Computed values

r2SCAN predicts that Sc₂Cu₂P₃ [C2/m] has a 450 nm reflectance of 44 %, a 550 nm reflectance of 48 %, a 633 nm reflectance of 50 % and a 650 nm reflectance of 49 %.
r2SCAN predicts that CsCl-type YTl [Pm-3m] has a 450 nm reflectance of 60 %, a 550 nm reflectance of 64 %, a 633 nm reflectance of 62 % and a 650 nm reflectance of 61 %.
r2SCAN gives PdCu₆Ge₂ [Immm] a 450 nm reflectance of 55 %, a 550 nm reflectance of 58 %, a 633 nm reflectance of 64 % and a 650 nm reflectance of 66 %.
r2SCAN predicts that Sr₂MgRh₄Ga₃ [P4̄m2] has a 450 nm reflectance of 53 %, a 550 nm reflectance of 58 %, a 633 nm reflectance of 59 % and a 650 nm reflectance of 60 %.
r2SCAN+rVV10 gives HgPo [Fm-3m] a 450 nm reflectance of 77 %, a 550 nm reflectance of 71 %, a 633 nm reflectance of 66 % and a 650 nm reflectance of 65 %.
r2SCAN gives Pd₆PtAg [Fm3̄m] a 450 nm reflectance of 66 %, a 550 nm reflectance of 68 %, a 633 nm reflectance of 72 % and a 650 nm reflectance of 72 %.
r2SCAN gives La₂PdPt₃Sn₄ [P4̄m2] a 450 nm reflectance of 35 %, a 550 nm reflectance of 50 %, a 633 nm reflectance of 52 % and a 650 nm reflectance of 52 %.
r2SCAN gives RuCu₂Zn₅ [I4/mmm] a 450 nm reflectance of 53 %, a 550 nm reflectance of 47 %, a 633 nm reflectance of 52 % and a 650 nm reflectance of 53 %.
r2SCAN gives MgAuZn4 [F-43m] a 450 nm reflectance of 75 %, a 550 nm reflectance of 72 %, a 633 nm reflectance of 72 % and a 650 nm reflectance of 72 %.
r2SCAN gives Gd₂Ir₂O₇ (gadolinium iridate) [Fd3̄m] a 450 nm reflectance of 20 %, a 550 nm reflectance of 16 %, a 633 nm reflectance of 12 % and a 650 nm reflectance of 11 %.
r2SCAN gives Sc₅CoZn₄ [P4/mmm] a 450 nm reflectance of 46 %, a 550 nm reflectance of 44 %, a 633 nm reflectance of 46 % and a 650 nm reflectance of 46 %.
r2SCAN gives BaMg₂PtIn [I4mm] a 450 nm reflectance of 54 %, a 550 nm reflectance of 59 %, a 633 nm reflectance of 64 % and a 650 nm reflectance of 66 %.